DFT results

At the PBEsol level, zirconium disilicide [Cmcm, orthorhombic] (at 9 GPa) shows a lowest optical phonon at the zone centre (negative if imaginary) of 174.5 cm⁻¹.
According to HSE06, Cs3MoNaO8W [P3m1, trigonal] has a lowest optical phonon at the zone centre (negative if imaginary) of 27.01 cm⁻¹.